Calculated properties

When cubic VSi (Fm-3m, No. 225) is calculated with GGA-PBE, the enthalpy of formation is 0.00 eV atom⁻¹.

We ran PBE+U on rhombohedral Gd3Y3Fe23 (R3m, No. 160) and found that its enthalpy of formation is -0.03 eV atom⁻¹.

When rhombohedral Rb4Ni6AuSn2 (R-3m, No. 166) is calculated with GGA-PBE, the enthalpy of formation is 0.22 eV atom⁻¹.

When Cd3Zn3Se2Te4 (P3m1) is calculated with PBE+D3(BJ) (remark: doubtful: it includes the strain energy of another functional's geometry), the enthalpy of formation is -0.49 eV atom⁻¹.

When cubic iron(II,III) oxide is calculated with GGA-PBEsol, the enthalpy of formation is -1.32 eV atom⁻¹. Measurements on Fe3O4 (Fd-3m) find a formation enthalpy of -1118.4 kJ/mol (magnetite, 298.15 K).

We ran PET-OMat-S (machine-learned potential) on cubic K2LuAgI6 (Fm-3m, No. 225) and found that its enthalpy of formation is -1.25 eV atom⁻¹.

When tetragonal BaBiS2F (P4/nmm, No. 129) is calculated with PET-MAD-S 1.6+D3(BJ) (machine-learned potential), the enthalpy of formation is -2.07 eV atom⁻¹.

When tetragonal CaSn2Pb (P4/mmm, No. 123) is calculated with GGA-PBE, the enthalpy of formation is -0.36 eV atom⁻¹.

When a sheet of SnCdSeTe is calculated with rev-vdW-DF2, the enthalpy of formation is -0.26 eV atom⁻¹.

We ran r2SCAN meta-GGA on rhombohedral Mn2HfSnO6 (R3, No. 146) (remark: doubtful: it includes the strain energy of another functional's geometry) and found that its enthalpy of formation is -2.51 eV atom⁻¹.

We ran GGA-PBEsol on monoclinic ScInS3 (Cm, No. 8) and found that its enthalpy of formation is -1.30 eV atom⁻¹.

When trigonal CaMg2Sb2 (P-3m1, No. 164) is calculated with r2SCAN meta-GGA (remark: doubtful: it includes the strain energy of another functional's geometry), the enthalpy of formation is -0.88 eV atom⁻¹.

We ran PET-OMat-S+D3(BJ) (machine-learned potential) on monoclinic InGaAlN3 (Cm, No. 8) and found that its enthalpy of formation is -0.68 eV atom⁻¹.

When cubic BaCaFeNbO6 (F-43m, No. 216) is calculated with GGA-PBE, the enthalpy of formation is -2.48 eV atom⁻¹.

We ran r2SCAN meta-GGA on tetragonal HfTa2C3 (I4/mmm, No. 139) and found that its enthalpy of formation is -0.89 eV atom⁻¹.

When trigonal AlSc2N3 (P-3m1, No. 164) is calculated with GGA-PBE, the enthalpy of formation is -1.69 eV atom⁻¹.